DFT results

Within WC, the (100) surface of NaZnSb (P4/nmm) (4.4 Å film) is found to have a surface energy per unit area of 0.49 J/m2. Ga2Al4P3Sb3 (#6) was studied in GGA-PBEsol, where its longitudinal wave speed cL in a polycrystal equals 5.343 km s⁻¹, its S-wave velocity of the polycrystalline material equals 3.019 km s⁻¹ and its Debye temperature derived from elastic moduli equals 344.8 K. A Se-for-P substitution in NbAsP (#12) (1 in 12) was studied in GGA-PBE, where its average DOS within approximately ±0.4 eV of the Fermi level equals 0.174 states/eV per atom. Within r²SCAN, a Ge-for-Al substitution (4-fold site) in Al2NP (#160) (1 in 14) (remark: doubtful: it includes the strain energy of another functional's geometry) is found to have a substitution energy E_sub of 1.99 eV. Within PET-OMat-S+D3(BJ) (machine-learned potential), Sn3S4Se2 (#8) is found to have a bulk modulus of 36 GPa. Within PET-MAD-S 1.6 (machine-learned potential), a 2D form of Hf6Ta2TeSSe14 is found to have an E_mix (reference: Hf3TaSSe7 and Hf3TaTeSe7 sheets of the same type) of -0.120 meV per atom. Within GGA-PBE, an Ag-for-Ni substitution (site 1 of 2) in CoNi3Si8 (#65) (1 in 6) is found to have a substitution energy E_sub of 3.40 eV. Within GGA-PBE, a Ge-for-Si substitution (9-fold site) in Ta5Si3 (#69) (1 in 12) is found to have an average DOS within approximately ±0.4 eV of the Fermi level of 0.347 states/eV per atom. A 2D form of tetragonal CuI (2 layers) was studied in PBE+D3(BJ), where its electron affinity (EA) equals 2.85 eV. Experiment gives CuI (F-43m) an electron affinity of 3 eV. Within GGA-PBEsol, the In5PAs4(11-20) surface (#160) (8.6 Å film) is found to have a surface energy per unit area of 0.54 J/m2. Within LDA, Ta4HfNbC6 (#65) (remark: doubtful: it includes the strain energy of another functional's geometry) is found to have a ΔEf of -0.71 eV/atom. A 2D form of rhombohedral CrCl3 (2 layers) was studied in RPBE, where its electron affinity (EA) equals 4.73 eV. InAl2P3 (I-4m2) was studied in PET-OMAD-S (machine-learned potential), where its volume equals 22.0 Å³ per atom. InScGa2Al2N6 (Cm) was studied in GGA-PBE, where its average electron effective mass equals 0.22 m_e. Within r²SCAN, Hf2NbTaTiC5 (Imm2) is found to have a volume of 11.5 Å³ per atom. A neutral Zn vacancy (site 1 of 2) in MgCd2Zn2Te5 (#8) (30-atom cell) was studied in GGA-PBEsol, where its average outward breathing displacement of the defect's nearest neighbours equals -0.104 Å and its maximum host-atom displacement equals 0.289 Å.